Simulation summary

P-containing Si(001) at +2% strain in equilibrium with a reservoir of As at Δμ = −0.38 eV | r²SCAN | surface free energy: 0.880 J/m^2 | surface-clearing potential: -0.917 eV | average surface stress τ_avg: 1.98 N/m | distance in μ from phase coexistence: 0.51 eV